Computed values

Within r²SCAN+rVV10, the reaction Ga-N-H* + TiCl4 → Ga-N-TiCl3* + HCl (next cycle's ligand exchange; following N-H* + GaMe3 → N-GaMe2* + CH4 and then N-GaMe2* + NH3 → N-GaMe(NH2)* + CH4 and then N-GaMe(NH2)* + NH3 → N-Ga(NH2)2* + CH4; the grafted Ga is bonded to one N and one NH2 of the surface) on β-Si3N4(0001) with 6.0 NH2 and 6.0 NH per nm² (1.50 nm² cell) is found to have a length of the new Ti-N bond in the product of 1.76 Å.